DFT results

monoclinic zirconia, gallium substituting for zirconium, charge +1, spin 1, about C1 symmetry, nucleus: O with 1 Ga at 1.89 Å and 2 Zr at 2.14 to 2.15 Å, 2.62 Å from the atom with the most spin / HSE06 (remark: a lower, rearranged state exists) / smallest-magnitude principal value of the ¹⁷O hyperfine tensor: 0.15 MHz / ¹⁷O principal hyperfine coupling constant (middle by magnitude): -8.44 MHz / ¹⁷O principal hyperfine coupling constant (largest in magnitude): -11.9 MHz / A_iso^core(¹⁷O): 5.44 MHz
m-hafnium oxide, complex formed by fluorine substituting for oxygen and yttrium substituting for hafnium, charge +1, spin 1/2, on the O site with 3 Hf at a mean 2.08 Å, about C1 symmetry, nucleus: O with 3 Hf at 2.06 to 2.17 Å, 2.51 Å from the atom with the most spin / HSE06 / smallest-magnitude principal value of the ¹⁷O hyperfine tensor: -0.13 MHz / ¹⁷O principal hyperfine coupling constant (middle by magnitude): -0.21 MHz / ¹⁷O principal hyperfine coupling constant (largest in magnitude): -87.7 MHz / A_iso^core(¹⁷O): 24.9 MHz
ordered Hf₀.₅Zr₀.₅O₂ (Pc), complex formed by carbon substituting for oxygen and silicon substituting for hafnium, polar orthorhombic phase, Hf and Zr in alternate (001) planes, charge -1, spin 1/2, on the O site with 2 Hf and 2 Zr at a mean 2.19 Å, about C1 symmetry, nucleus: O with 2 Hf at 2.07 to 2.12 Å and 1 Zr at 2.14 Å, 4.39 Å from the atom with the most spin / HSE06 (remark: this charge is never the stable one) / smallest-magnitude principal value of the ¹⁷O hyperfine tensor: -6.58 MHz / ¹⁷O principal hyperfine coupling constant (middle by magnitude): -6.61 MHz / ¹⁷O principal hyperfine coupling constant (largest in magnitude): -13.4 MHz / A_iso^core(¹⁷O): 1.73 MHz
corundum (alumina), complex formed by magnesium substituting for aluminum and nitrogen substituting for oxygen, charge 0, spin 1, about C1 symmetry, nucleus: O with 4 Al at 1.86 to 1.99 Å, 2.58 Å from the atom with the most spin / HSE06 / smallest-magnitude principal value of the ¹⁷O hyperfine tensor: -1.25 MHz / ¹⁷O principal hyperfine coupling constant (middle by magnitude): -1.32 MHz / ¹⁷O principal hyperfine coupling constant (largest in magnitude): -16.2 MHz / A_iso^core(¹⁷O): 3.79 MHz
anatase (titanium dioxide), complex formed by aluminum substituting for titanium and nitrogen substituting for oxygen, charge +1, spin 1/2, about Cs symmetry, nucleus: O with 3 Ti at 1.92 to 1.99 Å, 3.68 Å from the atom with the most spin, mean of 2 alike / HSE06 / smallest-magnitude principal value of the ¹⁷O hyperfine tensor: -1.03 MHz / ¹⁷O principal hyperfine coupling constant (middle by magnitude): -1.06 MHz / ¹⁷O principal hyperfine coupling constant (largest in magnitude): -4.24 MHz / A_iso^core(¹⁷O): 0.69 MHz